r2SCAN gives a neutral indium antisite on the palladium site (site 3 of 3) in tetragonal Ca2Pd4InSb3 (P-4m2) (cell size N_atoms = 30) a DOS near EF (about ±0.4 eV) of 0.429 states/eV per atom. r²SCAN+D4 gives tetragonal Cu3AsS4 (I-42m) a DOS near EF (about ±0.4 eV) of 0.165 states/eV per atom. r2SCAN gives a mercury substitutional on gallium (12-fold site) in monoclinic Ca3Zn2Ga9 (C2/m) (1 of 18 replaced) a DOS near EF (about ±0.4 eV) of 0.307 states/eV per atom. PBEsol gives orthorhombic Ni5Hg (Cmmm) a DOS near EF (about ±0.4 eV) of 1.493 states/eV per atom, a spin polarisation near the Fermi level of -50.30 %, a G_Hill of 72.53 GPa, an E_Hill of 193.6 GPa, a maximum atom-resolved spin moment of 0.527 Bohr magnetons and an isotropic Poisson ratio (VRH) of 0.335. HSE06 gives an iron substitutional on niobium in cubic NbO (Pm-3m) (1 of 12 replaced) a DOS near EF (about ±0.4 eV) of 0.253 states/eV per atom, a spin polarisation near the Fermi level of 10.91 %, a net spin magnetisation per cell of 3.506 Bohr magnetons and a maximum atom-resolved spin moment of 3.391 Bohr magnetons. r²SCAN+rVV10 predicts that Ag7Cu (I4/mmm) has a DOS near EF (about ±0.4 eV) of 0.265 states/eV per atom. SG4 predicts that a gold substitutional on platinum (next to 3 Pt and 9 Rh) in monoclinic Rh7Pt5 (C2/m) (Au doping level: 20%) has a DOS near EF (about ±0.4 eV) of 1.558 states/eV per atom. HSE06 predicts that a neutral cobalt antisite on the hafnium site in tetragonal Hf2Co6B (P4/mmm) (cell size N_atoms = 36) (remark: doubtful: the cells may be in different spin or electronic states, so their differences needn't come from the stated change) has a DOS near EF (about ±0.4 eV) of 0.323 states/eV per atom, a spin polarisation near the Fermi level of 15.71 %, a net spin magnetisation per cell of 32.98 Bohr magnetons and a maximum atom-resolved spin moment of 2.367 Bohr magnetons. PBEsol gives a neutral gallium monovacancy (next to 2 N) in orthorhombic Ga5NAs4 (Imm2) (cell size N_atoms = 30) a DOS near EF (about ±0.4 eV) of 0.253 states/eV per atom. HSE06 gives a neutral Al-on-Ir antisite in Ir2Al3 (P-3m1) (45-atom cell) a DOS near EF (about ±0.4 eV) of 0.391 states/eV per atom. HSE06 gives a neutral silicon antisite on the nickel site (4-fold site) in tetragonal La2RuNi3Si4 (P-4m2) (cell size N_atoms = 30) a DOS near EF (about ±0.4 eV) of 0.371 states/eV per atom. MGGAC gives a phosphorus substitutional on selenium in cubic Np3Se4 (I-43d) (P doping level: 12.5%) a DOS near EF (about ±0.4 eV) of 0.384 states/eV per atom, a spin polarisation near the Fermi level of 44.95 %, a net spin magnetisation per cell of 24.88 Bohr magnetons and a maximum atom-resolved spin moment of 3.992 Bohr magnetons.